{"formula": "FeKO5Pa", "sg": "C2/c, monoclinic", "xc": "r2SCAN+U", "volume [Å³/atom]": 17}
{"formula": "BBaGe2Ru2", "sg": "P4/mmm, tetragonal", "xc": "r2SCAN meta-GGA", "electric field gradient (EFG) Vzz at boron nuclei [×10²¹ V/m²]": 1.89, "(Vxx − Vyy)/Vzz at the B site": 0.00, "magnitude of the B quadrupole coupling constant [MHz]": 1.85, "frequency of the uppermost B NQR line [MHz]": 0.927}
{"formula": "Ca5PdPt2", "sg": "I4/mcm", "xc": "r2SCAN meta-GGA", "ΔHf [eV per atom]": -0.8}
{"formula": "GdIrGe2", "sg": "Immm", "xc": "r2SCAN meta-GGA", "bulk resistivity times mean free path along the axis where the product is largest [×10⁻¹⁶ Ω m²]": 55.7}
{"formula": "Pd9Sn2Te", "sg": "P4/mmm, tetragonal", "xc": "r2SCAN meta-GGA", "perceptual lightness L*": 84, "CIELAB a*": 0.00, "CIELAB b* (+ yellow, − blue)": 1, "C*ab": 1}
{"formula": "GaH3Li", "sg": "P2_1/c, monoclinic", "xc": "r2SCAN meta-GGA", "4s orbital population per Ga atom (occupied states)": 1.0, "occupied Ga 4s band centre relative to the VBM [eV]": -6.65, "4p orbital population per Ga atom (occupied states)": 2.2, "occupied Ga 4p band centre relative to the VBM [eV]": -2.10, "1s orbital population per H atom (occupied states)": 1.2, "occupied H 1s band centre relative to the VBM [eV]": -3.10}
{"formula": "BSTa", "sg": "R-3m, rhombohedral", "xc": "r2SCAN+rVV10", "plasma frequency [eV]": 2.95, "Fermi velocity vF (rms) [×10⁵ m/s]": 5.39, "ρ0 × λ [×10⁻¹⁶ Ω m²]": 36.0, "lowest free-carrier plasma energy [eV]": 0.33, "highest plasma frequency ωp in any direction [eV]": 3.61, "product of resistivity and electron mean free path along the most favourable axis [×10⁻¹⁶ Ω m²]": 24.1}
{"formula": "AuCa4Pd", "sg": "P4/mmm, tetragonal", "xc": "r2SCAN meta-GGA", "11 component of the elastic stiffness tensor in Voigt notation [GPa]": 53.8, "12 component of the elastic stiffness tensor in Voigt notation [GPa]": 41.0, "13 component of the elastic stiffness tensor in Voigt notation [GPa]": 16.4, "33 component of the elastic stiffness tensor in Voigt notation [GPa]": 78.1, "44 component of the elastic stiffness tensor in Voigt notation [GPa]": 6.3, "66 component of the elastic stiffness tensor in Voigt notation [GPa]": 31.8}
{"formula": "Al3C2O5Sc3", "sg": "P6_3/mmc, hexagonal", "xc": "r2SCAN meta-GGA", "3d orbital population per Sc atom (occupied states)": 1.3, "occupied Sc 3d band centre relative to the VBM [eV]": -5.28, "3p orbital population per Al atom (occupied states)": 1.1, "occupied Al 3p band centre relative to the VBM [eV]": -6.36, "2p orbital population per C atom (occupied states)": 3.8, "occupied C 2p band centre relative to the VBM [eV]": -2.62}
{"formula": "Fe3GaN", "sg": "Cmcm, orthorhombic", "xc": "r2SCAN meta-GGA", "magnetic moment at the Ga site [μB]": -0.04, "magnetic moment at the N site [μB]": 0.06}
{"formula": "Ag2La13", "sg": "P-1, triclinic", "xc": "r2SCAN meta-GGA", "shortest La–Ag distance [Å]": 3.16, "NN La–La separation [Å]": 3.40}
{"formula": "AlCCrV", "sg": "P-6m2, hexagonal", "xc": "r2SCAN meta-GGA", "volume [Å³/atom]": 12}